Simulation summary

Crystal	Case	Theory	Remark	Mean energy of the Sn s level in the conduction band (above the valence band edge) [eV]	Bottom of the Sn s level in the conduction band (above the valence band edge) [eV]	Top of the Sn s level in the conduction band (above the valence band edge) [eV]	Filling of the Sn s level in the conduction band [%]	Share on Sn of the Sn s level in the conduction band [%]
F-43m AlP containing 7.6×10²⁰ cm⁻³ of Sn_Al defects (3.12% of Al sites)	regularly spaced neutral dopants, constrained to the pristine r2SCAN cell, no SO coupling	HSE06 on r2SCAN geometries	not checked against measurements	3.17	3.17	3.17	0.0	27